Within LAK on r2SCAN geometries, an O atom (bonded to 2 In and 1 Ga; 2.89 Å from the defect) at interstitial H (charge +1; as a hydroxyl; nearest metals Zn at 2.4 Å, Zn at 2.5 Å, In at 2.8 Å, Ga at 3.0 Å and In at 3.1 Å) in amorphous In-Ga-Zn-O (In:Ga:Zn = 2:1:2) (remark: such values missed their lab check; a learned potential made the glass) is found to have a ¹⁷O QCC (C_Q) of 4.90 MHz. Within CCSD(T)//ωB97X-D3(BJ), dissociative electron attachment to gas-phase GeH3(OH) yielding H⁻ and GeH2(OH) (remark: not checked against measurements) is found to have a thermodynamic threshold (T = 0 K) of 2.84 eV. C segregated at the Σ7 (321)[-111] symmetric tilt grain boundary in fcc Cu (one solute atom per 0.96 nm²) was studied in DFT (PBEsol) (remark: the same calculation in r2SCAN missed its lab check), where its solute trapping energy at the most stable trap site relative to an interstitial site in bulk Cu, negative if trapped equals -0.74 eV. the dissociation step cyclo[CH(SiCl)CHCHCHCH]_ads → Cp_ads + SiCl_ads on a tetragonal MoSi2(112) slab terminated by Si was studied in RPBE//rev-vdW-DF2 (remark: not checked against measurements; the surface itself rearranges), where its reaction energy at infinite separation of the adsorbed species equals 0.14 eV. Within RPBE on rescaled rev-vdW-DF2 geometries, substitutional Ti at a top-layer Si site of Co/Si-terminated CoSi2(110) (remark: the same calculation in rev-vdW-DF2 missed its lab check on pure metals) is found to have an E_f(Ti_Si) with respect to solid Ti and Si of 0.04 eV and an energy change on moving the impurity to this site from an equivalent site 3.8 Å below the surface of 0.31 eV. Within PBEsol ΔSCF on r2SCAN+rVV10 geometries, an O atom (bonded to 2 Si; one of 4 alike) of gaseous octamethylcyclotetrasiloxane (OMCTS) (isolated molecule) is found to have an O 1s binding energy (referenced to the vacuum level, calibrated to one measured line) of 537.12 eV and a ΔEB(O 1s) relative to O bound to 2 H in H2O(g) of -2.78 eV. Within r2SCAN+rVV10, one Bi atom on free-standing monolayer 1H-WSe2 with two Se vacancies, one in each face and as close as they can be (remark: not checked against measurements) is found to have an activation energy for penetration of the sheet from the site where it lands of 3.00 eV. Within RPBE//rev-vdW-DF2, SiFCH3 adsorbed on Si-terminated NbSi2(10-12) (remark: the same calculation in rev-vdW-DF2 missed its lab check) is found to have a ΔEf [CH4(g)/SiH4(g)/HF(g)/H2(g) reference] of -0.80 eV. MAX-phase V2GaC (r2SCAN structure) was studied in PBEsol + Boltzmann transport with a constant relaxation time (remark: the same calculation in r2SCAN missed its lab check on Hall coefficients for a constant mean free path), where its ordinary low-field Hall coefficient RH for B ∥ a at 295 K (negative for electrons) equals -3.44 ×10⁻¹⁰ m³/C, its low-field ordinary Hall coefficient RH at 295 K for B ∥ c equals -0.002 ×10⁻¹⁰ m³/C and its orientationally averaged weak-field ordinary Hall coefficient at 295 K equals -2.30 ×10⁻¹⁰ m³/C. Within TASK on r2SCAN geometries, Zr-doped InGaZnO4 (R3m, 25% of Ga sites substituted, 3.1×10²¹ cm⁻³) (crystal with Ga and Zn in separate layers, periodic array of neutral dopants, at the undoped r2SCAN lattice, no spin-orbit coupling) (remark: the same calculation in HSE06 missed its lab check) is found to have a theoretical bandgap shift upon doping, measured between the host-like band edges of 0.139 eV. Within transition-state theory on rev-vdW-DF2//r2SCAN+rVV10, the reaction O-H* + RuO4 → O-RuO3(OH)* on (0001)-oriented 4H-SiC whose topmost Si atoms each carry one OH (0.98 nm² cell, gas at 10 Pa) (remark: this method missed its lab check on sticking probabilities; a higher saddle may lie on the way; on the hexagonally stacked one of this polytype's two terraces; the path was followed in a higher electronic state) is found to have a log kb (base 10, backward reaction, s⁻¹) at 250 °C of 11.5. the Si(NH2)2(OH)-NH2 + HF reaction in water (Si–N bond breaking, silicon nitride cluster model) (3 further explicit waters, etchant at 1 mol/L, associative path) was studied in LC-ωPBE-D3(BJ)/SMD//B3LYP-D4 (remark: this method missed its lab check), where its Gibbs free energy of the reactant complex relative to the separated reactants at 25 °C equals -14.4 kJ/mol, its G(TS1) − G(separated reactants) for Si–F formation at 25 °C equals 9.7 kJ/mol, its G(first intermediate, adduct) − G(separated reactants) at 25 °C equals -52.2 kJ/mol, its ΔG of the second intermediate vs. separated reactants (adduct, 25 °C) equals -48.0 kJ/mol, its relative free energy of TS2 at 25 °C (Si-N cleavage, separated reactants taken as zero) equals -28.5 kJ/mol and its free energy of the product complex with respect to the isolated reactants at 25 °C equals -91.3 kJ/mol.